Simulation summary

Ti3Au5(110) surface (P4/mmm, no. 123), 12.0-Å-thick slab; GAM; work function Φ 4.45 eV
SrMg2Rh(11-20) surface (R3m, no. 160), 4.6-Å-thick slab; DFT (r2SCAN); work function Φ 3.13 eV
Ta2NbRu(110) surface (Fm-3m, no. 225), 9.0-Å-thick slab; DFT-PBEsol; work function Φ 4.59 eV
Mg2La3In4(001) surface (C2/m, no. 12), 17.2-Å-thick slab; r2SCAN+SOC; work function Φ 3.28 eV
Cu2P(111) surface (Fm-3m, no. 225), 12.5-Å-thick slab; DFT (r2SCAN); work function Φ 4.73 eV
Hf2ZrC3 (I4/mmm), (100) surface, 9.8 Å film; r2SCAN+SOC; work function Φ 3.33 eV
TaGeTe4, Bi-on-Ge substitution (Bi_Ge) in a sheet, 1 out of 6; DFT (LDA) (remark: doubtful: the cells may differ in a second way, such as a distortion that only some of them made, so their differences needn't come from the stated change); work function Φ 4.85 eV
Ir2CoZn, (100) slab, around 9 angstroms thick, outermost cobalt swapped out for iron; DFT-PBEsol (remark: doubtful); work function Φ 5.11 eV
Zr4Co(010) surface (Ibam, no. 72), 12.6-Å-thick slab; GAM; work function Φ 3.29 eV
YB2C2 (I4/mcm), (101) surface, 10.6 Å film; r2SCAN+D3(BJ); work function Φ 3.09 eV
Ru2PtCuAl2(110) surface (P4/mmm, no. 123), 4.3-Å-thick slab; hybrid DFT (HSE06); work function Φ 4.58 eV
Ta6W5Al(001) surface (Immm, no. 71), 6.8-Å-thick slab; hybrid DFT (HSE06); work function Φ 5.07 eV
Nb2Ni7 (C2/m), (001) surface, 11.7 Å film; hybrid DFT (HSE06); work function Φ 4.97 eV
MgPd8 (I4/mmm), (100) surface, 4.1 Å film; hybrid DFT (HSE06); work function Φ 4.36 eV
Co5Pt6Cu, (010) slab, ~11 Å thick ({110} of the parent tetragonal lattice); DFT-PBEsol; work function Φ 5.27 eV
MgLaPdSi2(100) surface (I-4m2, no. 119), 10.4-Å-thick slab; optB88-vdW; work function Φ 3.91 eV
Mg2Zn2Al(100) surface (P4/mbm, no. 127), 13.2-Å-thick slab; HSEsol; work function Φ 3.77 eV
Sc2AuGa3 (P3m1), (11-20) surface, 4.3 Å film; DFT-PBEsol; work function Φ 4.38 eV
SrIr2SnSb(100) surface (P4/nmm, no. 129), 8.8-Å-thick slab; DFT-PBEsol; work function Φ 3.85 eV
NiCu4Al5(101) surface (P4/mmm, no. 123), 8.7-Å-thick slab; DFT (LDA); work function Φ 4.59 eV
Ca2AgGaN(001) surface (P21/m, no. 11), 22.1-Å-thick slab; HSE12s; work function Φ 2.45 eV
Ru2NiCu5(11-20) surface (P3m1, no. 156), 3.9-Å-thick slab; hybrid DFT (HSE06) (remark: doubtful); work function Φ 4.15 eV
GdRuSi(100) surface (P4/nmm, no. 129), 4.2-Å-thick slab; r2SCAN+SOC; work function Φ 3.54 eV
IrAu2Zn5(100) surface (I4/mmm, no. 139), 10.0-Å-thick slab; hybrid DFT (HSE06) (remark: doubtful: the cells may differ in a second way, such as a distortion that only some of them made, so their differences needn't come from the stated change); work function Φ 4.50 eV